V2MoO8 [Cmm2], -2.25% uniaxial strain along [010] / MACE-MPA-0 (machine-learned potential) / strain energy 3.759 meV/atom / tension-positive uniaxial stress -3.600 GPa
Ga12RuFe3 [Amm2, no. 38] / PBEsol (remark: doubtful: the gap is so narrow that the bands may be inverted) / average electron effective mass 0.88 m₀
Ta4Ni3 [P6/mmm] / PET-OMat-S (machine-learned potential) / E_form -0.22 eV per atom
ordered WGe0.5Si1.5 [P4mm, no. 99] / HSE06 (remark: without LO-TO splitting) / top zone-centre optical mode 453 cm⁻¹
Cu3Mg3S4Te2 [P3m1, no. 156] / MACE-MPA-0 (machine-learned potential) / isotropic shear modulus μ (Hill approximation) 10.32 GPa / Young's modulus (Voigt–Reuss–Hill average) 28.71 GPa / elastic stiffness c11 60.28 GPa / elastic stiffness c12 42.00 GPa / elastic stiffness c13 27.01 GPa / elastic stiffness c33 81.82 GPa
NaO3At [R3c] / PBEsol / elastic stiffness c33 73.88 GPa / elastic stiffness c44 30.34 GPa / maximum zone-centre vibrational frequency of the computational cell 671.7 cm⁻¹ / ν_VRH 0.267 / longitudinal sound speed in the polycrystalline material 3.922 km/s / polycrystalline shear wave velocity 2.211 km/s
SnPdY [P-62m, no. 189] / PBEsol / elastic stiffness c33 125.8 GPa / elastic stiffness c44 62.33 GPa / ν_VRH 0.310 / longitudinal sound speed in the polycrystalline material 4.511 km/s / polycrystalline shear wave velocity 2.365 km/s / Debye temperature (elastic) 284.9 K
LiCuSe [F-43m] / LDA / calculated electronic band gap 0.24 eV